Calculated properties

According to DFT (r2SCAN), Pt3Al in R-3m, No. 166 has a N(E) within ~0.4 eV of EF of 0.571 states/eV per atom.

At the WC level, Sc3SeS2 in Cmcm, No. 63 shows a N(E) within ~0.4 eV of EF of 0.660 states/eV per atom.